Simulation summary

Calculations on a (110)-oriented surface of V<sub>2</sub>NbTa<sub>2</sub>C<sub>5</sub> (I4/mmm) (8.7 Å thick) with optB88-vdW yield a work function of 3.89 eV. Calculations on sulfur-site tellurium in Cs<sub>2</sub>Pt<sub>3</sub>S<sub>4</sub> (Fmmm) (1 of 16 replaced) with DFT-HSE06 yield a computed widest gap near the Fermi level of 2.562 eV and a computed gap between filled and empty levels of 2.562 eV. Calculations on SrRuNiO<sub>6</sub> (P312) with DFT-PBEsol (remark: without LO-TO splitting) yield a highest zone-center phonon of 688 cm⁻¹. Calculations on a (010)-oriented surface of Sr<sub>6</sub>GeN<sub>2</sub> (C2/m) (10.5 Å thick) with r2SCAN+D3(BJ) yield a density of states within about 0.2 eV of the Fermi level of 0.492 states/eV per atom. Calculations on the neutral scandium vacancy (8-fold site) in Sc<sub>5</sub>Ir<sub>3</sub> (P6<sub>3</sub>/mcm) (calculated in a cell of 32 atoms) with DFT-HSE06 yield a density of states within about 0.4 eV of the Fermi level of 0.532 states/eV per atom. With DFT-r2SCAN, we obtain for the (010) surface of SiC (Amm2) (12.6 Å film) a surface energy of 2.51 J/m². As measured, SiC (phase not stated) has a mean surface energy of 2.8 J/m² (ceramic). Calculations on the neutral rhodium vacancy in CaMg<sub>2</sub>Rh (Cmcm) (calculated in a cell of 32 atoms) with DFT-r2SCAN yield a mean outward shift of the defect site's first shell of neighbours of 0.074 Å and a largest shift of a host atom of 0.076 Å. With DFT-r2SCAN, we obtain for a (11-20)-oriented surface of Hf<sub>4</sub>C<sub>2</sub>SbAs (P-6m2) (8.4 Å thick) a density of states within about 0.2 eV of the Fermi level of 0.352 states/eV per atom. With r2SCAN50, we obtain for Pb<sub>2</sub>Hf<sub>5</sub>ZrO<sub>14</sub> (Pm) (remark: doubtful: it includes the strain energy of another functional's geometry) an energy of mixing from PbZr3O7 and PbHf3O7 in the P21/m structure of -0.122 meV/atom. With HISS, we obtain for a (0001) film of Ba2NiF6 (about 9 Å thick (on the ordered crystal's own axes), with Pb for the outermost Ba) an electron affinity of 1.96 eV. Calculations on the (100) surface of LaRuNiAs2 (P4/nmm) (8.5 Å film) with DFT-r2SCAN yield a density of states within about 0.2 eV of the Fermi level of 0.734 states/eV per atom. Calculations on the neutral iodine vacancy (14-fold site) in InPb<sub>2</sub>I<sub>5</sub> (Fmmm) (calculated in a cell of 32 atoms) with DFT-PBEsol (remark: doubtful) yield a net spin moment of the cell of 0.259 μB and a largest spin moment on one atom of 0.034 μB. Calculations on a neutral hydrogen interstitial in Fr<sub>2</sub>AgSbCl<sub>6</sub> (Fm-3m) (30-atom host supercell, chemical potentials taken from the elemental phases) with DFT-r2SCAN yield a formation energy of 2.43 eV. With DFT-PBEsol, we obtain for the (110) surface of V4CrMn3 (P4/mmm) (10.1 Å film) a density of states within about 0.2 eV of the Fermi level of 0.976 states/eV per atom. Calculations on neutral antimony on the bismuth site in Cs<sub>4</sub>Cu<sub>2</sub>SbBi (Amm2) (calculated in a cell of 32 atoms) with DD-RSH-CAM yield a computed widest gap near the Fermi level of 1.972 eV and a computed gap between filled and empty levels of 1.972 eV. With DFT-PBEsol, we obtain for Hf<sub>3</sub>Ti<sub>2</sub>In<sub>3</sub> (P6<sub>3</sub>/mcm) a bulk modulus of 115 GPa. With DFT-HSE06, we obtain for a (100)-oriented surface of Yb<sub>3</sub>Co (Pnma) (10.7 Å thick) (remark: doubtful: it includes the strain energy of another functional's geometry) a surface energy of 0.74 J/m². With DFT-r2SCAN, we obtain for oxygen-site phosphorus (site 1 of 2) in MgY<sub>2</sub>HfO<sub>6</sub> (R3) (1 of 24 replaced) a substitution energy of 7.97 eV. With DFT-r2SCAN, we obtain for Cd<sub>4</sub>Zn<sub>4</sub>SeO<sub>7</sub> (R3m) (dopants on mutually distant sites) an interaction energy of the pair (negative for attraction) of -0.982 eV. With r2SCAN+D3(BJ), we obtain for bromine-site sulfur (4-fold site) in RbCu<sub>2</sub>Br<sub>3</sub> (Cmcm) (1 of 12 replaced) a substitution energy of 0.35 eV. Calculations on TaWCr<sub>2</sub> (Fm-3m) with LDA (VWN) yield a density of states within about 0.2 eV of the Fermi level of 0.607 states/eV per atom and a mean Fermi velocity of 5.029 10⁵ m/s. Calculations on lead-site ruthenium in tetragonal PbTiO<sub>3</sub> (P4mm) (1 of 8 replaced) with DFT-r2SCAN (remark: doubtful) yield a largest spin moment on one atom of 1.441 μB. Calculations on a (001)-oriented surface of SrSeO<sub>3</sub> (P2<sub>1</sub>/m) (12.5 Å thick) with PBEsol+D3(BJ) yield an ionization energy of 5.62 eV. Calculations on molybdenum-site iron in W<sub>3</sub>MoS<sub>3</sub>Se<sub>5</sub> (Pm) (1 of 4 replaced) with DFT-r2SCAN (remark: doubtful: it includes the strain energy of another functional's geometry) yield a substitution energy of 3.22 eV.